Computed values

tetragonal Sc2Ni2Rh4P [#139]; r2SCAN meta-GGA; first-neighbor distance r(Ni–P): 2.09 Å; first-neighbor distance r(Rh–P): 2.19 Å; first-neighbor distance r(Sc–Rh): 2.82 Å
monoclinic KInPu2Cl8 [#10]; r²SCAN+rVV10; modulus of the Pu atomic spin moment with SO coupling: 4.62 Bohr magnetons; net spin magnetic moment including spin–orbit interaction: 9.70 μB per formula unit
monoclinic Yb2Cd(BO3)2 [#12]; r2SCAN meta-GGA; avg. Bader vol. (Yb): 14.4 Å3; avg. Bader vol. (Cd): 13.9 Å3; avg. Bader vol. (B): 1.6 Å3; avg. Bader vol. (O): 13.4 Å3
Lu2Ti2O7 [C2/m]; r2SCAN meta-GGA; band-gap shift per unit pressure: 4.3 meV/GPa; calculated bandgap volume deformation potential α_V: -0.58 eV; bulk modulus −V(∂P/∂V): 136 GPa
monoclinic Bi2MgMnS4Br2 [#12]; r2SCAN meta-GGA; 6s orbital population per Bi atom (occupied states): 1.9; band center ε_6s − E_VBM of occupied Bi states: -10.52 eV; 6p orbital population per Bi atom (occupied states): 2.2; 3d orbital population per Mn atom (occupied states): 5.3; band center ε_3d − E_VBM of occupied Mn states: -2.74 eV; 3p orbital population per S atom (occupied states): 4.8
cubic Tb3Ga5O12 [#230]; r2SCAN meta-GGA; average Tb Bader charge: 2.23 e; average Ga Bader charge: 1.95 e; average O Bader charge: -1.37 e
tetragonal CsPbBrCl2 [#127]; r²SCAN + SOC; spin-orbit-induced spin splitting in the valence band: 0.00 meV; VB spin-splitting coefficient α: 0.00 eV Å; conduction-band spin splitting: 0.00 meV; CB spin-splitting coefficient α: 0.00 eV Å
tetragonal Sc5MgIr4 [#123]; r2SCAN meta-GGA; DOS at the Fermi level: 0.37 per eV per atom